Simulation summary

## magnesium- and tantalum-codoped wurtzite AlN, with 25% and 12.5% of cation sites occupied, respectively, biaxially strained (-3%) (0001) film, single Al$_{30}$Mg$_{12}$Ta$_6$N$_{48}$ SQS, coherent polarization reversal through the layered hexagonal phase
DFT (PBEsol) results
remark: the same calculation in r2SCAN+rVV10 missed its lab check; real films switch at far lower fields
forward intrinsic coercive field (maximum-slope estimate from the switching path): 35.2 MV/cm
intrinsic coercive field from the maximum slope of the switching path, backward: 33.7 MV/cm